Simulation summary

SiOCH, modeled as methylated amorphous SiO₂ with 2.8 Si-CH₃ and 1.4 OH per nm², RuO4 adsorbed on a full inhibitor layer of HCOOH (bound by HCOOH + OH* → CHO2* + H2O; 1.4 per nm²), 1.45 nm² cell
functional: transition-state theory on HSE06-D3(BJ)//r2SCAN+rVV10
remark: not checked against measurements; one patch of a glass that a learned potential made; the slab may have a lower form; with estimated vibrations
Arrhenius E_des for intact molecular desorption at 250 °C: 0.49 eV
log10 k_des (k_des in s⁻¹) for desorption of the intact molecule at 150 °C: 9.6
log10 k_des (k_des in s⁻¹) for desorption of the intact molecule at 250 °C: 10.7
log10 k_des (k_des in s⁻¹) for desorption of the intact molecule at 350 °C: 11.4

elementary step CH₃NH₂* + * → CH₃NH* + H* on Ir(111)
functional: RPBE//rev-vdW-DF2
intrinsic activation energy of the surface step, from the adsorbed reactant: 1.28 eV
energy of the activated complex relative to the reactant in the gas phase: 0.53 eV

t-phase HfO₂ (P42/nmc) with 9.38% Cd (cation-site basis) and 4.69% compensating O vacancies (O-site basis), stress-free, one quasi-random Hf29Cd3O61 cell
functional: r2SCAN+rVV10
remark: the tetragonal cell is distorted, and is tetragonal only on average
cell volume per cation: 33.19 Å^3

gaseous CoCl2(C2H4), name: dichloro(ethylene)cobalt
functional: ωB97M-V//ωB97X-D3(BJ)
lowest-energy spin multiplicity: 4

clean Co(0001), reaction [C5H7O2]* + MoO2Cl2 → Cl* + [C5H7O2]MoO2Cl* at a full inhibitor layer of acetylacetone (enol) (bound by Hacac → C5H7O2* + ½ H2; 2.7 per nm²), 1.47 nm² cell, gas at 10 Pa
functional: transition-state theory on rev-vdW-DF2//r2SCAN+rVV10
remark: not checked against measurements; a structure isn't fully relaxed; from a constrained structure, not a true saddle; the adsorbed precursor is ionized, so this holds only at about one per cell; with estimated vibrations
log10 k_fwd (k_fwd in s⁻¹, adsorbed reactant) at 400 °C: 8.5

gaseous Ge(O)H2, name: dihydridooxogermanium
functional: ωB97X-D3(BJ)
harmonic vibrational wavenumber (mode 1 of 6, in increasing order): 593 cm-1
harmonic vibrational wavenumber (mode 2 of 6, in increasing order): 622 cm-1
harmonic vibrational wavenumber (mode 3 of 6, in increasing order): 899 cm-1
harmonic vibrational wavenumber (mode 4 of 6, in increasing order): 1016 cm-1
harmonic vibrational wavenumber (mode 5 of 6, in increasing order): 2167 cm-1
harmonic vibrational wavenumber (mode 6 of 6, in increasing order): 2174 cm-1

one Al atom on free-standing graphene with a divacancy
functional: rev-vdW-DF2 on r2SCAN+rVV10 geometries
remark: not checked against measurements; a trap on the path costs more to leave; leaving the opening costs more
through-plane migration barrier across the sheet from the landing site: 0.44 eV

*SiFI → *SiF + *I on t-WSi₂(112) (tetragonal phase, Si-terminated)
functional: r2SCAN+rVV10//rev-vdW-DF2
remark: the same calculation in rev-vdW-DF2 missed its lab check; the saddle is mainly another motion than the bond's breaking
intrinsic activation energy of the surface step, from the adsorbed reactant: 0.09 eV

GaEt3 adsorbed on bare TiN(111), ending in Ti, coverage 1.08 per nm², intact
functional: vdW-DF2
remark: at best metastable, as a reacted form is lower in r2SCAN+rVV10
d_min(Ga_ads-Ti_surf): 2.78 Å

cleavage of the Si-N bond in Si(NH₂)₂(OH)-NHSiH₃ (a Si3N4 model cluster) by aqueous F⁻, 3 further explicit waters, etchant at 1 mol/L, associative path
functional: PBE0-D3(BJ)/SMD//B3LYP-D4
remark: this method missed its lab check; ωB97M-V's Si-N barriers are far below those from measured etch rates
effective activation Gibbs energy at 25 °C (maximum rise above the lowest preceding minimum, reactants included): 68.5 kJ/mol
log10 of the pseudo-first-order Eyring rate constant per bond in s⁻¹ at 25 °C and 1 mol/L etchant: 0.8

Me-amd overlayer on the Ru(101̄5) surface, 1.69 nm² cell, Me-amd: N,N'-dimethylacetamidinate
functional: RPBE//rev-vdW-DF2
remark: not checked against measurements; a forced packing, past saturation
average formation energy per adsorbate at a coverage of 4.7 nm⁻², relative to gas-phase CH₄, NH₃ and H₂: 6.45 eV

BH2OH adsorbed on Mo(321)
functional: rev-vdW-DF2
remark: this method missed its lab check
adsorption energy E_ads (negative = bound): -2.10 eV
formation energy E_f with respect to gaseous BH₃, H₂O and H₂: -3.53 eV

GaAs (F-43m) with 6.25% of the Ga atoms replaced by Zn (1.4×10²¹ cm⁻³), periodic array of neutral dopants, at the undoped r2SCAN lattice, no spin-orbit coupling
functional: r²SCAN
remark: not checked against measurements
E_VBM − EF (pristine host, rigid bands, equal hole concentration): 0.348 eV
D(EF) for rigid bands of the pure host at matched hole density: 6.4e+21 per eV per cm³

gas-phase reaction Mo(NtBu)2(NMe2)2 + NH3 → Mo(NtBu)2(NH2)(NMe2) + HNMe2
functional: ωB97M-V//PBE0-D3(BJ)
remark: not checked against measurements; the barrier from the reactants' complex may be much higher
single-step enthalpy barrier at 298 K from separated reactants: 50.2 kJ/mol
single-step Gibbs energy of the transition state relative to separated reactants at 298 K and 1 bar: 98 kJ/mol
single-step Gibbs energy of the transition state relative to separated reactants at 500 K and 1 bar: 130 kJ/mol
single-step Gibbs energy of the transition state relative to separated reactants at 700 K and 1 bar: 162 kJ/mol

isolated neutral O–In atom pair, lowest electronic state found, relative to the separate atoms
functional: scalar-relativistic MP2
remark: not checked against measurements
interaction potential at an internuclear distance of 1.8 Å: -3.196 eV

Li₂PdIn [No. 216], r2SCAN structure
functional: HSE
ρ₀λ product (constant mean free path approximation): 8.95 ×10⁻¹⁶ Ω m²

gas-phase dissociation MoCl4(OEt) → MoCl3(OEt) + Cl
functional: ωB97M-V//ωB97X-D3(BJ)
remark: not checked against measurements
energy required to break the bond at T = 0 K: 2.27 eV

amorphous In-Ga-O with In:Ga = 2:1, O atom (bonded to 3 In at 2.02 to 2.14 Å), defect-free, quenched sample 2
functional: LAK on r2SCAN geometries
remark: such values missed their lab check; a learned potential made the glass
C_Q(¹⁷O): 5.79 MHz

dissociation step *CH₃N(C)CH₂CH₂N(CH)CH₃ → *CH₃N(C)CH₂CH₂NCH₃ + *CH on the (110) facet of NiAl terminated by both Al and Ni
functional: harmonic transition-state theory on r2SCAN+rVV10//rev-vdW-DF2
remark: the same calculation in rev-vdW-DF2 missed its lab check on barriers
lg(k_fwd/s⁻¹) at 200 °C: 6.0
lg(k_fwd/s⁻¹) at 300 °C: 7.4
lg(k_fwd/s⁻¹) at 400 °C: 8.3
log10 of the reverse rate constant in s⁻¹ at 300 °C, per site at unit coverages: 5.0

clean (100) surface of Si₀.₅Ge₀.₅ with p(2×2) ordering of buckled dimers, PH3 adsorbed, 1.22 nm² cell
functional: transition-state theory on HSE06-D3(BJ)//r2SCAN+rVV10
remark: not checked against measurements; one random arrangement of the alloy
Arrhenius E_des for intact molecular desorption at 250 °C: 1.25 eV
log10 k_des (k_des in s⁻¹) for desorption of the intact molecule at 150 °C: 0.8
log10 k_des (k_des in s⁻¹) for desorption of the intact molecule at 250 °C: 3.6
log10 k_des (k_des in s⁻¹) for desorption of the intact molecule at 350 °C: 5.6
log10 k_des (k_des in s⁻¹) for desorption of the intact molecule at 450 °C: 6.9

a-SiC:H (42 at.% H, Si₄₀C₄₄H₆₀), one He atom, at one cell's bottleneck, in a ring of 14 Si and 14 C atoms, centred 1.23 Å from the nearest atom of the undisturbed glass, closest contact He to H 1.78 Å
functional: transition-state theory on r2SCAN+rVV10
remark: not checked against measurements; the glass is a bond-switching model; uncertain by an order of magnitude or more; a real film may be far more permeable
log10 of that cell's dilute-gas permeability in mol/(m s Pa) at 25 °C: -24.0
log10 of that cell's dilute-gas permeability in mol/(m s Pa) at 200 °C: -20.1
log10 of that cell's dilute-gas permeability in mol/(m s Pa) at 400 °C: -18.0

2-cation-layer free-standing (101̄0) slab of hexagonal wurtzite AlN (P63mc), bare
functional: r2SCAN+rVV10
remark: not checked against measurements; it may have no barrier to the lower form; only metastable
surface stress fxx (x along the 3.10 Å cell edge, tensile > 0): -3.22 N/m
surface stress σs perpendicular to the 3.10 Å cell vector (negative if compressive): -2.08 N/m
magnitude of the surface shear stress along the 3.10 Å cell edge: 0.00 N/m

Sc,Ta-codoped polar orthorhombic Hf₀.₅Zr₀.₅O₂ (Pca2₁) with 12.5% Sc and 12.5% Ta on the cation sites, stress-free, one quasi-random Hf12Zr12Sc4Ta4O64 cell, uniform polarization reversal with oxygen crossing the cation planes, through Pbcm
functional: GGA-PBEsol
remark: the same calculation in r2SCAN+rVV10 missed its lab check; real films switch at far lower fields
intrinsic coercive field from the maximum slope of the switching path, forward: 17.7 MV/cm
ideal coercive field from the steepest point of the switching energy profile, backward: 16.7 MV/cm

(La, Cl) co-doped rutile TiO₂ with 1 La replacing Ti and 1 Cl replacing O in 8 formula units, lowest arrangement found, stress-free, space group Imm2, the ideal rutile cell's axes a ≤ b, single domain at 0 K and fixed strain
functional: DFT-LDA
remark: the same calculation in r2SCAN+rVV10 missed its lab check; a very soft mode makes the permittivity uncertain along one axis; the cell is polar, so this may be a frozen ferroelectric's response; undoped rutile TiO2 comes out much too soft
min. principal dielectric constant (static): 16.2
intermediate principal component of the diagonalized static dielectric tensor: 37.3
highest principal value of the static permittivity tensor: 91.1